Simulation summary

| compound | symmetry | functional | DOS within ~0.4 eV of EF [states/eV per atom] |
|---|---|---|---|
| trigonal CrNbHfN3 | P3m1, trigonal | optB86b-vdW | 0.278 |